DFT results

With r²SCAN-L, we obtain for tetragonal SrAl5Ga in #99 an average DOS within approximately ±0.4 eV of the Fermi level of 0.295 states/eV per atom. With DFT-r2SCAN, we obtain for orthorhombic NbRuCoAg in #47 an average DOS within approximately ±0.4 eV of the Fermi level of 0.556 states/eV per atom, a spin polarization P close to the Fermi level of -16.06 % and a maximum site-projected spin moment of 1.493 μB. Calculations on vanadium on the manganese site in hexagonal MnCoGe in #194 (25% V doping) with DFT (LDA) yield an average DOS within approximately ±0.4 eV of the Fermi level of 0.930 states/eV per atom, a spin polarization P close to the Fermi level of -11.94 %, a net spin magnetic moment per cell of 7.111 μB and a maximum site-projected spin moment of 2.247 μB. Calculations on the V_{Al}^× defect (next to 5 Al, 4 Co and 4 Pt) in tetragonal Co2PtNi2Al5 in #99 (calculated in a cell of 40 atoms) with r²SCAN+rVV10 yield an average DOS within approximately ±0.4 eV of the Fermi level of 0.395 states/eV per atom. With DFT (LDA), we obtain for monoclinic Ba2AlTe4 in #11 (remark: doubtful: the k-points may have missed a band edge, or a crossing of bands) an average DOS within approximately ±0.4 eV of the Fermi level of 0.057 states/eV per atom. Calculations on V substituting for Nb (next to 12 Cr, 3 Nb and 1 W) in Nb3WCr8 in P3m1 (1 in 9) with DFT-PBEsol yield an average DOS within approximately ±0.4 eV of the Fermi level of 1.217 states/eV per atom. With DFT-r2SCAN, we obtain for the Te_{Se} defect in rhombohedral ordered ScSe0.2S0.8 in #166 (substituted fraction x = 1/4) an average DOS within approximately ±0.4 eV of the Fermi level of 0.530 states/eV per atom. Calculations on tetragonal TaNi9Sb2 in #123 with SOGGA yield an average DOS within approximately ±0.4 eV of the Fermi level of 0.654 states/eV per atom. With DFT-PBEsol, we obtain for monoclinic Au8CdCu5Zn2 in #8 (small pair separation) an average DOS within approximately ±0.4 eV of the Fermi level of 0.294 states/eV per atom and a pairwise interaction energy ΔE_int (positive = repulsive) of -0.220 eV. Calculations on the Zn_{Al} defect in tetragonal Nb2Al in #140 (substituted fraction x = 1/16) with MS-B86bl yield an average DOS within approximately ±0.4 eV of the Fermi level of 0.696 states/eV per atom. With DFT-r2SCAN, we obtain for Zr2Sn in Pnma an average DOS within approximately ±0.4 eV of the Fermi level of 0.805 states/eV per atom. With DFT-HSE06, we obtain for hexagonal Ta2NbV3N6 in #174 an average DOS within approximately ±0.4 eV of the Fermi level of 0.153 states/eV per atom. With DFT-HSE06, we obtain for the Co_{Si} defect in orthorhombic Ir2Si in #62 (substituted fraction x = 1/8) an average DOS within approximately ±0.4 eV of the Fermi level of 0.277 states/eV per atom, a spin polarization P close to the Fermi level of 7.89 %, a net spin magnetic moment per cell of 2.701 μB and a maximum site-projected spin moment of 2.312 μB. Calculations on orthorhombic Nb12MoAl3 in #47 with OFR2 yield an average DOS within approximately ±0.4 eV of the Fermi level of 1.003 states/eV per atom. With DFT-HSE06, we obtain for In substituting for Sn (4-fold site) in La2Cu4AlSn3 in C222 (1 in 9) an average DOS within approximately ±0.4 eV of the Fermi level of 0.330 states/eV per atom. Calculations on the In_{Al} defect in hexagonal Sc2AlN in #194 (substituted fraction x = 1/8) with DFT-PBEsol yield an average DOS within approximately ±0.4 eV of the Fermi level of 0.581 states/eV per atom.